Simulation summary

4H-SiC channel with an a-Mg0.6Sr0.4O dielectric
functional: dielectric-dependent PBE0
remark: a learned potential made the glass
calculated energy gap of the insulator: 5.177 eV

monoclinic HfO2(11-1)/Ag2GeS3(100) junction
functional: r2SCAN+rVV10
separation work: 0.40 J/m^2
shortest distance across the interface: 2.31 Å
interface dipole (ID): -0.24 eV

interface of BiAlO3 with La0.5Bi0.5GaO3, (001) orientation, at the in-plane lattice constant of BiAlO3
functional: a dielectric-dependent hybrid+SOC
remark: this method failed a lab check: barrier for electrons
conduction band offset ΔEc (positive if lower in BiAlO3): 0.517 eV

crystalline MoTiN2 deposited on a-HfO2
functional: r²SCAN
remark: a learned potential made the glass
metal work function after separation from the dielectric: 3.148 eV
unrelaxed work of separation: 2.090 J/m^2

PdIn on AlAs(001)
functional: r²SCAN
interfacial energy: 0.88 J/m^2

LaCuO3(10-14)/YCrO3(001) junction
functional: r2SCAN+rVV10
remark: this method failed a lab check: work of separation
separation work: 3.42 J/m^2

Fe(110) on ZrO2(001) (baddeleyite structure)
functional: r2SCAN+rVV10 with HSE06 band edges
n-type Schottky barrier: 1.40 eV

Zr3Pd deposited on a-Al2O3
functional: r2SCAN with HSE06 band edges
remark: a learned potential made the glass; doubtful
p-type Schottky barrier: 4.501 eV

Ru(10-11)/BaCu2O2(112) junction
functional: r2SCAN+rVV10
shortest distance across the interface: 1.96 Å
interface dipole (ID): 1.88 eV

Hf3AlN(021)/MgSiAs2(101) junction
functional: r2SCAN+rVV10
remark: this method failed a lab check: work of separation
separation work: 2.59 J/m^2

interface of In0.6875Ga0.3125As0.1875Sb0.8125 with In0.125Al0.375Ga0.5Sb, (001) orientation, at the in-plane lattice constant of InAs
functional: HSE06+SOC
conduction band offset ΔEc (positive if lower in In0.6875Ga0.3125As0.1875Sb0.8125): 0.723 eV
valence band offset ΔEv (positive if lower in In0.125Al0.375Ga0.5Sb): 0.156 eV
calculated energy gap of In0.6875Ga0.3125As0.1875Sb0.8125: 0.135 eV
calculated energy gap of In0.125Al0.375Ga0.5Sb: 1.013 eV

Si channel with an a-Ba0.8Nb0.2O1.3 dielectric
functional: r2SCAN with hybrid band edges
remark: a learned potential made the glass; this method failed its lab check
conduction band offset (CBO, Ba0.8Nb0.2O1.3 relative to Si): 1.094 eV
valence band offset (VBO, hole barrier): 2.401 eV

interface of SrTiO3 with LaAl0.5In0.5O3, (001) orientation, at the in-plane lattice constant of BiGa0.75Sc0.25O3
functional: a dielectric-dependent hybrid+SOC
valence band offset ΔEv (positive if lower in LaAl0.5In0.5O3): 0.349 eV
calculated energy gap of SrTiO3: 3.441 eV
calculated energy gap of LaAl0.5In0.5O3: 6.403 eV

K3OI(110)/CaCN2(01-12) junction
functional: r2SCAN+rVV10 with HSE06 band edges
valence band offset ΔEv (positive if lower in CaCN2): 2.72 eV
conduction band offset ΔEc (positive if lower in CaCN2): 0.22 eV

Se substituting for Si at the C54-TiSi2(111)/Si(001) interface, at a coverage of 1.12 × 10¹⁴ atoms cm⁻²
functional: HSE06
remark: an idealized interface; the same calculation in r2SCAN failed its lab check
Schottky barrier height for electrons, φBn: 0.50 eV
valence-band Schottky barrier: 0.65 eV

Sc2O2S(0001)/MoO3(100) junction
functional: r2SCAN+rVV10 with HSE06 band edges
valence band offset ΔEv (positive if lower in MoO3): 2.62 eV
conduction band offset ΔEc (positive if lower in MoO3): 2.66 eV

interface between Au(111) and YAlO3(001)
functional: r2SCAN+rVV10
remark: this method failed a lab check: a work of adhesion's change between two substrates
ideal work of separation (W_sep): 0.87 J/m^2
work of adhesion Wad (at most 2γ_metal): 0.87 J/m^2
contact angle θ: 107 °

LaGa2 on β-Ga2O3(001)
functional: r²SCAN
interfacial energy: -0.58 J/m^2

TiSi2(001) (Fddd)/Nb4AlC3(0001) junction
functional: r2SCAN+rVV10
separation work: 4.35 J/m^2
shortest distance across the interface: 2.55 Å
ΔΦ (TiSi2 relative to Nb4AlC3): -1.02 eV

Ra(100)/Sr3As4(110) junction
functional: r2SCAN+rVV10
remark: this method failed a lab check: work of separation
separation work: 1.06 J/m^2

P-4m2 AlInAs2(001) [zincblende (100)] on I-42d ZnSnAs2(100), fit 3
functional: r2SCAN+rVV10 with HSE06 band edges
remark: not checked against measurements
valence band offset ΔEv (positive if lower in ZnSnAs2): -0.40 eV
conduction band offset ΔEc (positive if lower in ZnSnAs2): 0.36 eV

WSi2/Si(110) stack, with segregated Li
functional: r2SCAN with HSE06 band edges
remark: this method failed its lab check
n-type Schottky barrier: 0.30 eV
p-type Schottky barrier: 0.82 eV

TaAs2(10-1) on top of AlP(110)
functional: r2SCAN+rVV10 with HSE06 band edges
remark: this method failed a lab check: a barrier's change between two metals on one substrate
n-type Schottky barrier: 0.73 eV
p-type Schottky barrier: 1.53 eV

V2GaC(0001) on top of Te(10-10)
functional: r2SCAN+rVV10 with HSE06 band edges
remark: this method failed a lab check: a barrier's change between two metals on one substrate
n-type Schottky barrier: 0.24 eV
p-type Schottky barrier: 0.17 eV